Within LAK on r²SCAN geometries, an O atom (bonded to 3 Ga at 1.85 to 1.87 Å) in a-Ga-Zn-O (cation ratio Ga:Zn = 1:1) (defect-free, melt-quenched sample 2) (remark: such values missed their lab check; a learned potential made the glass) is found to have a quadrupole coupling C_Q of ¹⁷O of 4.49 MHz. The complex formed by an oxygen-site vacancy and boron replacing silicon in alpha-quartz SiO2 (P3221, #154) (charge 0, spin 1/2, about C1 symmetry, nucleus: O with 2 Si at 1.61 to 1.63 Å, 1.63 Å from the atom with the most spin) was studied in DFT-HSE06, where its net p spin on the atom (in its PAW sphere) equals 0.056 electrons. Within LAK on r²SCAN geometries, an O atom (bonded to 1 In, 1 Ga and 2 Zn; 3.61 Å from the defect) at interstitial H (charge -1; as H on metal; nearest metals Zn at 1.6 Å, Zn at 1.7 Å, Zn at 2.9 Å, Ga at 3.2 Å and In at 3.5 Å) in a-In–Ga–Zn–O with cation ratio In:Ga:Zn = 1:1:4 (remark: such values missed their lab check; a learned potential made the glass; usually not the lowest form at this charge; includes a lasting rearrangement of the glass) is found to have a quadrupole coupling C_Q of ¹⁷O of 2.29 MHz. Within a collision-limit estimate on CCSD(T)//PBE0-D3(BJ), the gas-phase reaction Bi(vinyl)Cl2 → BiCl2 + vinyl (remark: not checked against measurements) is found to have a log10 of an upper bound on the high-pressure rate constant in s⁻¹ (200 °C) of -7.6, a log10 of an upper bound on the high-pressure rate constant in s⁻¹ (300 °C) of -3.0 and a log10 of an upper bound on the high-pressure rate constant in s⁻¹ (400 °C) of 0.2. Within B3LYP-D4/C-PCM with no outer waters, aqueous [Zn(CH2N5)2(H2O)4] (octahedral, singlet, ligand bound by 2 ring N; ligand, in any protonation state: 5-aminotetrazolate) is found to have a O-H bond length of the most positive H of 0.971 Å, a zero-point energy of 540.5 kJ/mol and a coordination number of Zn of 6. Interstitial H in W (Im-3m) (under 1 bar of H2, if no compound forms) was studied in PBEsol on rescaled r²SCAN geometries, where its log10 of the solubility in H atoms per host atom (100 °C) equals -14.6, its log10 of the solubility in H atoms per host atom (400 °C) equals -9.4 and its log10 of the solubility in H atoms per host atom (800 °C) equals -7.0. Within B2GP-PLYP-D3(BJ)//ωB97X-D3(BJ), the gas-phase dissociative electron attachment e⁻ + GaCl(NMe2)2 → GaCl(NMe2)⁻ + NMe2 (remark: not checked against measurements) is found to have a thermochemical threshold energy at 0 K of 0.86 eV. Within r²SCAN+rVV10//rev-vdW-DF2, the elementary step SiH2F* → SiH2* + F* on the Si-terminated (011) surface of MnP-type RhSi (axes b < a < c) (remark: not checked against measurements) is found to have a reaction energy (each species adsorbed separately) of -0.22 eV. An Al atom (bonded to 3 O at 1.79 to 1.88 Å and 1 Al at 2.60 Å; 1.5 Å from the defect's centre; 4.3 Å into the amorphous Al2O3 from the interface) at an O vacancy (charge -2; 4.4 Å into the amorphous Al2O3 from the interface) in a stack of a-Al2O3 on a-SiO2 was studied in r²SCAN ΔSCF on HSE06 geometries (remark: atoms' shifts narrowly missed their lab check; one small model of the interface; includes a wider rearrangement of the stack; the frozen core made Al's shifts 12% off in test molecules), where its core-level Al 2p binding-energy shift (relative to the mean line inside the amorphous Al2O3 without the defect) equals -2.08 eV. the reaction Co(CH3NC(CH3)NCH2)(Me-amd)* → Co(Me-amd)* + CH3NC(CH3)NCH2* on Al/Co-terminated CoAl(110) (Me-amd: N,N'-dimethylacetamidinate) was studied in r²SCAN+rVV10//rev-vdW-DF2 (remark: the same calculation in rev-vdW-DF2 missed its lab check; the energy of spin polarization is rev-vdW-DF2's; may be too high, as its change with spin is borrowed; only an estimate, as no saddle converged; the slab's lower magnetic state isn't used), where its activation barrier from the adsorbed reactant equals 0.61 eV. Within DFT-PBEsol, rhombohedral Na2Li5Sn4 (R-3m, #166) (cell and coordinates from the r²SCAN meta-GGA) is found to have a ballistic conductance per area (across the (0001) plane) of 0.0586 ×10¹⁵ S/m², a ballistic conductance per area (across the (10-10) plane) of 0.255 ×10¹⁵ S/m², a ballistic conductance per area (across the (11-20) plane) of 0.255 ×10¹⁵ S/m² and a ballistic conductance per area (across the (10-11) plane) of 0.254 ×10¹⁵ S/m². The ligand transfer F* + SiCl3(CH3) → Cl* + SiFCl2(CH3), which hands Cl to a top Al atom (originally bonded to 2 O and 2 F) on amorphous Al2O3 surface with an F coverage of 7.2 nm⁻² (1.11 nm² surface cell) was studied in transition-state theory on ωB97M-V//r²SCAN+rVV10 (remark: r2SCAN+rVV10 missed its lab check on barriers; one patch of a glass that a learned potential made; the barrier may be largely the molecule's release from another site; the surface is metastable, as it has a lower form), where its log10 of the rate of crossing the barrier in s⁻¹ (from the gas at 1 Torr, per free site, 150 °C) equals -0.6, its log10 of the rate of crossing the barrier in s⁻¹ (from the gas at 1 Torr, per free site, 250 °C) equals -0.4, its log10 of the rate of crossing the barrier in s⁻¹ (from the gas at 1 Torr, per free site, 350 °C) equals -0.3, its log10 of the rate constant of crossing the barrier in s⁻¹ (from the adsorbed state, 150 °C) equals 3.1, its log10 of the rate constant of crossing the barrier in s⁻¹ (from the adsorbed state, 250 °C) equals 4.7 and its log10 of the rate constant of crossing the barrier in s⁻¹ (from the adsorbed state, 350 °C) equals 5.8. Within r²SCAN+rVV10//rev-vdW-DF2, cyclo[C(CH2CH3)(Si)CHCHCHCH] adsorbate on the Ru/Si-terminated (110) facet of RuSi (CsCl type) (remark: the same calculation in rev-vdW-DF2 missed its lab check) is found to have a formation energy (against CH4(g), SiH4(g) and H2(g)) of 6.78 eV. a peroxide defect formed by hole self-trapping (charge state +2) in a-InGaZnO4 (cooling rate 270 K/ps) (on atoms within a few Å of an O site at the top of the valence band, originally bonded to Zn at 1.84 Å, Ga at 1.89 Å, Zn at 1.92 Å, Fermi level at the conduction band minimum, against the perfect film) was studied in DFT-HSE06 (remark: a learned potential made the glass; not checked against measurements, and a related check on crystals missed; one site in one model), where its formation energy (charge +2) equals 3.29 eV. Within rev-vdW-DF2//r²SCAN+rVV10, the reaction N-H* + Mo(cht)(CO)3 → N-Mo(CO)3(cht·H)* (Mo(cht)(CO)3 = tricarbonyl(cycloheptatriene)molybdenum) on AlN(0001) with 0.75 ML NH2 + 0.25 ML NH3 on the surface Al atoms (1.00 nm² supercell) (remark: r2SCAN+rVV10 missed its lab check on barriers; the polar slab has an unscreened field) is found to have an activation barrier (from the adsorbed state) of 2.63 eV and a transition-state energy (relative to the separated reactants) of 2.02 eV. Within PBEsol ΔSCF on r²SCAN+rVV10 geometries, a C atom (bonded to 3 H and Al, and to Ni of the surface; C-Al 2.14 Å, C-surface Ni 2.15 Å) of intact adsorbed AlMe3 on clean NiSi(010) surface (indexed in Pnma with b as the shortest axis) (surface coverage 0.89 nm⁻²) (remark: not checked against measurements; the thin slab distorts; the surface is metastable, as it has a lower form; at best metastable, as a reacted form is lower) is found to have a core-level C 1s binding-energy shift (relative to C bonded to 3 H and Al in gaseous AlMe3, after adding the adsorbate-free surface's work function) of -0.96 eV.